Compound & System & Method & Remark & Binding energy of occupied level 1 counted down from the HOMO, degenerate levels counted once [eV] & Binding energy of occupied level 2 counted down from the HOMO, degenerate levels counted once [eV] & Binding energy of occupied level 3 counted down from the HOMO, degenerate levels counted once [eV] & Binding energy of occupied level 4 counted down from the HOMO, degenerate levels counted once [eV] & Binding energy of occupied level 5 counted down from the HOMO, degenerate levels counted once [eV] & Binding energy of occupied level 6 counted down from the HOMO, degenerate levels counted once [eV] \\
\hline
gaseous ZrCl(OH) & name: chloro(hydroxo)zirconium & G0W0@ωB97X-D3(BJ)//ωB97X-D3(BJ) & not checked against measurements; a ground state's spin is unsure & 7.0 & 7.3 & 11.5 & 12.1 & 12.5 & 17.0 \\